Computed values

Compound & Space group & Case & Method & Remark & Formation energy [eV] \\
\hline
hafnium titanium molybdenum nitride (HfTi4MoN6) & C2/m, monoclinic & O_{i}×, 36-atom cell, chemical potentials of the pure elements & r2SCAN+D3(BJ) & doubtful: it includes the strain energy of another functional's geometry & 0.54 \\